Computed values

| Formula | Space group | Theory | Lattice constant a [Å] | Lattice constant b [Å] | Lattice constant c [Å] |
|---|---|---|---|---|---|
| manganese cobalt germanide Mn3Co3Ge2 | Amm2 | DFT (PBE) | 4.150 | 5.180 | 8.749 |